| Compound | Symmetry | Case | Theory | Remark | E_f [eV] |
|---|---|---|---|---|---|
| In8Au5Sb2 | Cm | neutral In vacancy (V_In) (site 4 of 8), 45-atom supercell, elemental reference states | vdW-DF3-opt2 | doubtful: it includes the strain energy of another functional's geometry | 0.18 |
| Y4SbAsSe2 | P2/m | neutral As-on-Se antisite (As_Se) (site 1 of 2), 32-atom supercell, elemental reference states | HSE | doubtful: it includes the strain energy of another functional's geometry | 0.34 |
| ZrHfCGe | P-6m2 | neutral Zr vacancy (V_Zr), 32-atom supercell, elemental reference states | GGA-PBEsol | doubtful | 4.93 |
| SnInAuZr | Pmmm | neutral Au vacancy (V_Au), 32-atom supercell, elemental reference states | optB88-vdW | doubtful: it includes the strain energy of another functional's geometry | 0.70 |
| Ga2In4P3Sb3 | P1 | neutral In vacancy (V_In) (site 1 of 4), 36-atom supercell, elemental reference states | HSE | doubtful: it includes the strain energy of another functional's geometry | 2.94 |
| Zr2Sn3Se10 | C2/m | neutral Sn vacancy (site 2 of 2), 30-atom cell, from the pure elements | rVV10 | doubtful: it relaxed to a cell whose proportions differ from the given one's by over 8% | 2.42 |
| Al4Mo11Nb | Amm2 | neutral Nb-on-Mo antisite (Nb_Mo) (site 1 of 6), 32-atom supercell, elemental reference states | HSE | doubtful: it includes the strain energy of another functional's geometry | -0.22 |
| BeRbCl3 | Cmc21 | neutral H interstitial (H_i), 30-atom supercell, elemental reference states | HSE | doubtful: it includes the strain energy of another functional's geometry | 2.45 |
| Ni2MgCa2 | P4/mbm | neutral Ni vacancy (V_Ni), 30-atom supercell, elemental reference states | DFT-LDA | doubtful: it includes the strain energy of another functional's geometry | 0.14 |
| Zn3Cd2MgTe6 | Pm | neutral Te vacancy (V_Te) (site 4 of 6), 24-atom supercell, elemental reference states | r²SCAN+SOC | doubtful: it includes the strain energy of another functional's geometry | 2.87 |
| spinel Sc2MgSe4 | Fd-3m | neutral native Mg interstitial (Mg_i), 28-atom supercell, elemental reference states | MACE-MPA-0 (machine-learned potential) | - | 0.18 |
| HfTi3O8 | Immm | neutral Hf-on-Ti antisite (site 1 of 2), 36-atom cell, from the pure elements | HSE | doubtful: it includes the strain energy of another functional's geometry | -0.98 |
| MnRh5Se8 | I-4m2 | neutral Rh vacancy (6-fold site), 28-atom cell, from the pure elements | r²SCAN | doubtful: it includes the strain energy of another functional's geometry | 1.83 |
| Ni3PdTi8 | P4/mmm | neutral Pd-on-Ti antisite (Pd_Ti) (site 2 of 4), 48-atom supercell, elemental reference states | GGA-PBEsol | - | 0.10 |
| GaIn2Te3 | P-3m1 | neutral In vacancy (V_In), 24-atom supercell, elemental reference states | r²SCAN | doubtful | 0.32 |
| Ga7PAs2Sb4 | Imm2 | neutral Ga vacancy (V_Ga) (site 6 of 7), 28-atom supercell, elemental reference states | r²SCAN | doubtful | 3.51 |
| Mg2Rh2Al | P4/mbm | neutral Mg vacancy, 40-atom cell, from the pure elements | PET-OMAD-S (machine-learned potential) | - | 2.59 |
| Ba3Au2Zn2As4 | P-3m1 | neutral Ba vacancy (next to 6 As and 6 Au), 33-atom cell, from the pure elements | HSE | doubtful: it includes the strain energy of another functional's geometry | 3.52 |
| In2Al2AsSb3 | P1 | neutral Al-on-As antisite, 32-atom cell, from the pure elements | optB88-vdW | doubtful: it includes the strain energy of another functional's geometry | 2.16 |
| Ag2GeTe3 | Cm | neutral Te-on-Ge antisite (Te_Ge), 30-atom supercell, elemental reference states | HSE | doubtful: it includes the strain energy of another functional's geometry | 0.83 |
| MnPdLaGe2 | I-4m2 | neutral Pd-on-La antisite (Pd_La), 25-atom supercell, elemental reference states | BEEF-vdW | doubtful: it includes the strain energy of another functional's geometry | 3.34 |
| Sc5Fe2Cu | Fmmm | neutral Sc-on-Cu antisite, 32-atom cell, from the pure elements | r²SCAN | doubtful: the cells may be in different spin or electronic states, so their differences needn't come from the stated change | -0.74 |
| Ag2In6Sn | Cm | neutral Sn-on-In antisite (site 6 of 6), 27-atom cell, from the pure elements | mBEEF | doubtful: it includes the strain energy of another functional's geometry | 0.13 |
| Al4GeSiO10 | Amm2 | neutral O vacancy (V_O) (site 2 of 6), 48-atom supercell, elemental reference states | optB88-vdW | doubtful: it includes the strain energy of another functional's geometry | 7.03 |
| Ta2ScBa3O9 | P-3m1 | neutral Ba-on-Ta antisite (Ba_Ta), 30-atom supercell, elemental reference states | HSE | doubtful: it includes the strain energy of another functional's geometry | 5.53 |
| AlZr4C2Sb | P-6m2 | neutral C vacancy (V_C), 32-atom supercell, elemental reference states | r²SCAN | - | 3.20 |
| Pt8SrBaB2 | P6/mmm | neutral Pt vacancy (V_Pt) (13-fold site), 36-atom supercell, elemental reference states | GGA-PBEsol | - | 1.95 |
| B6P5Sb | Cm | neutral Cu interstitial (Cu_i), 48-atom supercell, elemental reference states | r²SCAN+D3(BJ)-ATM+SOC | doubtful: it includes the strain energy of another functional's geometry | 4.08 |
| Hg4SSeTe2 | I-42m | neutral Hg-on-S antisite, 32-atom cell, from the pure elements | GGA-PBEsol | - | 1.60 |
| Ti4ZrS10 | P-3m1 | neutral S-on-Ti antisite (S_Ti) (site 2 of 2), 45-atom supercell, elemental reference states | r²SCAN+D3(BJ)-ATM | - | 5.84 |
| Ti2NbMn3 | P4/mmm | neutral Ti vacancy, 24-atom cell, from the pure elements | MACE-MPA-0 (machine-learned potential) | - | 3.91 |
| Al2Co8NbTa | P3m1 | neutral Co vacancy (V_Co) (site 2 of 4), 36-atom supercell, elemental reference states | SevenNet-l3i5 (machine-learned potential) | - | 1.34 |